Calculated properties

At the r²SCAN level, interstitial N at the metastable form of the coincidence interface of C54 TiSi2(001) with N-terminated TiN(111) (area per solute 1.38 nm², commensurate at 7:19 surface cells, twist angle of 4.2°, in-plane strains of -3.1% and -3.6% in TiN, lattice axes labelled a < b < c) (remark: not checked against measurements; an idealized interface, with no sites tried inside the TiN; the clean interface may be only metastable; the fracture surfaces are metastable; the host has moments that may be an artifact; the conductor would break within itself first) shows an EFS^seg, bulk TiSi2 interstitial site to TiSi2 fracture surface (negative if bound) of -4.38 eV. According to r²SCAN, interstitial O at the coincidence interface of C54 TiSi2(001) with Ta-terminated WC-type TaN(0001) (area per solute 1.38 nm², commensurate at 7:19 surface cells, twist angle of 4.2°, in-plane strains of -1.2% and -1.8% in TaN, lattice axes labelled a < b < c) (remark: not checked against measurements; an idealized interface, with no sites tried inside the TaN; the host has moments that may be an artifact; the conductor would break within itself first) has an EFS^seg, bulk TiSi2 interstitial site to TiSi2 fracture surface (negative if bound) of -2.84 eV.